Computed values

1. BaBF₅ (100) surface (Pmn2₁, orthorhombic), film thickness 9.9 Å: DFT-PBEsol E_vac − E_CBM 1.3 eV